DFT results

| Compound | Functional | Minimum Mo-Mo distance [angstrom] |
|---|---|---|
| Σ57 (227)[1-10] symmetric tilt grain boundary in bcc Mo | r2SCAN | 2.46 |